VRuPtNi (space group Pmmm), Ti substituting for V, 1 in 8 by PBEsol -> substitution energy -1.15 eV
(100)-oriented BiZrHf surface (space group I4mm), 11.2 Å thin film by HSEsol+SOC -> DOS within ~0.2 eV of EF 0.674 states/eV per atom
Mo5Ta4 (space group I4/mmm) by PET-MAD-S 1.6 (machine-learned potential) -> elastic tensor component C44 75.08 GPa, Poisson's ratio (Voigt–Reuss–Hill average) 0.300, longitudinal sound speed in the polycrystalline material 4.549 km/s, aggregate shear-wave velocity VS 2.431 km/s, θD from elastic constants 316.4 K
Ca3Pt2Rh2Ge4 (space group Immm) by WC -> DOS within ~0.4 eV of EF 0.403 states/eV per atom